tetragonal Al₂CoS₄ (I4₁/amd, no. 141), Ge on the Al site (Ge_Al), 1 out of 8 by DFT-HSE06 (remark: not the ground state; doubtful: it includes the strain energy of another functional's geometry) → substitution energy E_sub 3.1 eV
trigonal Sn₃Br₂I₄ (P3̄m1, no. 164), neutral I vacancy (V_I) (site 2 of 2), periodic cell with 36 atoms by DD-r2SCANH (remark: doubtful) → computed largest gap near E_F 0.918 eV